First-principles data

[rev-vdW-DF2//r²SCAN+rVV10] α-cristobalite SiO2(101) with 4.9 Q3 silanols (single Si-OH) per nm², reaction O-TaCl4* + AlHMe2 → O-TaHCl3* + AlMe2Cl (ligand swap with a co-reactant; following O-H* + TaCl5 → O-TaCl4* + HCl; the grafted Ta is bonded to one O and one OH of the surface), 1.63 nm² surface cell (remark: not checked against measurements; that state lies past the path's highest saddle): precursor-state adsorption energy before reaction (negative = bound) = -1.32 eV